Simulation summary

Compound, Symmetry, Theory, Remark, Result
trigonal Al2Fe3Sn, "P-3m1, no. 164", DFT-HSE06, -, electronic DOS in a window of about ±0.2 eV centered on the Fermi energy 0.257 states/eV per atom; spin polarization P close to the Fermi level -39.95 %; largest local magnetic moment (spin contribution) 2.714 μB
O3-nickel dioxide, -, rVV10, -, minimum optical phonon frequency ω_min at the Γ point (imaginary modes negative) 471.1 1/cm
rhombohedral ordered Ge3.5Si2.5C, "R3m, no. 160", SevenNet-l3i5 (machine-learned potential), -, volume per atom 19.0 Å3/atom
orthorhombic silver antimony sulfide, "Pnma, no. 62", DFT-PBEsol, doubtful, "relative permittivity ε_r (electronic contribution, averaged over directions) 12.11; static refractive index n(0) averaged over directions 3.480"